Calculated properties

| formula | case | method | remark | result |
|---|---|---|---|---|
| antiparallel PtS2/HfS2 heterobilayer with AbC BaC stacking (PtS2 on top) | site order bottom to top, uppercase = anion, coherently strained layers | DFT (LDA) | not checked against measurements | E_tot − E_tot(AbC AcB stacking) 15.76 meV per unit cell; perpendicular distance between facing atomic planes of neighbouring layers 2.839 Å; potential step ΔV (upper minus lower vacuum) -239.4 mV; interlayer shear mode of rigid layers 14.4 cm⁻¹; out-of-plane rigid-layer mode frequency 29.7 cm⁻¹ |
| wet-etch reaction in which liquid water breaks the Si-Si bond of silicon modeled as a SiH(SiH3)2-SiH3 cluster | neat H₂O, 3 added explicit H₂O, direct route other than the lowest-lying one located, no intermediate adduct | ωB97M-V/C-PCM//B3LYP-D4 | this method missed its lab check | activation free energy at 25 °C (largest rise from the reactants or any earlier minimum) 154.9 kJ mol⁻¹ |
| subsurface C_i in W(110) | 1.8 carbon atoms per nm², in the most stable of the sites lying up to 2.15 Å under the surface | rev-vdW-DF2 | this method missed its lab check on pure metals | C incorporation energy referenced to gaseous CH4 minus 2 H2 (negative means exothermic) 2.06 eV; E_rel with respect to C_ads 1.20 eV |
| loss of one I atom from adsorbed SiICH3 to the surface, forming SiCH3* and I*, on Si-terminated WSi2(112) in the tetragonal phase | - | harmonic transition-state theory on rev-vdW-DF2 | this method missed its lab check on barriers; the saddle is mainly another motion than the bond's breaking | 200 °C forward rate constant, log10(k/s⁻¹) 11.1; 300 °C forward rate constant, log10(k/s⁻¹) 11.3; 400 °C forward rate constant, log10(k/s⁻¹) 11.5; common logarithm of the rate constant of the back reaction in s⁻¹ per site, at 300 °C and unit coverages 8.6 |